Computed values

Calculations on MgIn2Br3Cl (space group Immm) with r²SCAN+rVV10 yield a hole mass (along a) of 0.41 m_e, a hole mass (along b) of 0.74 m_e and a hole mass (along c) of 9.2 m_e.

With DFT-r2SCAN, we obtain for NaCa3OsO6 (space group R-3c) a net magnetic moment of 0.0 μB/atom.

With r²SCAN+rVV10, we obtain for C14H10Cl2N2 (space group P21/c) an electron mass (along b) of 3.7 m_e and an electron mass (along a) of 5.8 m_e.

With DFT-r2SCAN, we obtain for InNiY4 (space group F-43m) a formation energy of -0.4 eV/atom.